DFT results

Calculations on Ba$_7$H$_{12}$I$_2$ (space group P-6) with r2SCAN meta-GGA yield an electron effective mass m* of 1.40 m_e. With r2SCAN meta-GGA, we obtain for Sm$_6$IO$_{12}$ (space group R-3) a volume of 14.8 Å^3/atom.